Computed values

crystal	symmetry	case	functional	result
RbLi₂InBr₅Cl	No. 1	at 1 GPa	r2SCAN	longest Rb bond length in the first coordination shell 3.413 Å; relative volume change -6.170 %
V₂InN	No. 194	-	MACE-MPA-0 (machine-learned potential)	C44 33.58 GPa; Poisson's ratio from the Hill-averaged bulk and shear moduli 0.299; longitudinal sound speed in the polycrystalline material 4.917 km/s; transverse sound velocity v_t of the polycrystalline aggregate 2.631 km/s; Debye temperature from elastic wave velocities 373.0 K
Rh₂Cu₃	No. 139	-	PBEsol	C13 189.3 GPa; C33 221.1 GPa; C44 116.4 GPa; maximum local spin moment 0.312 μB; Poisson's ratio from the Hill-averaged bulk and shear moduli 0.359; longitudinal sound speed in the polycrystalline material 5.248 km/s
YAg2Si2	Fmmm	-	HSEsol	electronic density of states near the Fermi level (within about 0.4 eV) 0.176 states/eV per atom